First-principles data

bare (0001) face of ruthenium, reaction Ru(acac)2(CO)2 → Ru(acac)(CO)2* + acac* (Ru(acac)2(CO)2 = bis(acetylacetonato)dicarbonylruthenium) at a full inhibitor layer of acetic acid (bound by AcOH → C2H3O2* + ½ H2; 7.6 per nm²), 1.57 nm² supercell by r²SCAN+rVV10 (remark: not checked against measurements; a surface atom is drawn up, over an unknown barrier; from a constrained structure, not a true saddle) → saddle-point energy relative to the isolated reactants 6.84 eV, activation barrier relative to the adsorbed state 7.39 eV, TS energy on the inhibited surface relative to that on the uninhibited surface, each at its best site 10.34 eV
amorphous HfO2 surface with an OH density of 6.7 nm⁻², reaction [C6H6N]* + HfCp(OMe)3 → OMe* + [C6H6N]Hf(C5H5)(OMe)2 (HfCp(OMe)3 = (cyclopentadienyl)trimethoxohafnium) at a full inhibitor layer of aniline (bound by aniline + OH* → C6H6N* + H2O; 4.2 per nm²), at a gas pressure of 10 Pa, in a 1.19 nm² simulation cell by transition-state theory on r²SCAN+rVV10 (remark: not checked against measurements; one patch of a glass that a learned potential made; with estimated vibrations) → Arrhenius Ea of the reaction from the adsorbed state at 250 °C 1.62 eV, log10(A / s⁻¹) for the reaction from the adsorbed state at 250 °C 7.5, log10 k_fwd (k_fwd in s⁻¹, adsorbed reactant) at 250 °C -8.1, decadic logarithm of the reverse reaction rate constant, k in s⁻¹, at 250 °C -3.5, log10 of the reaction probability per surface collision at 250 °C -20.5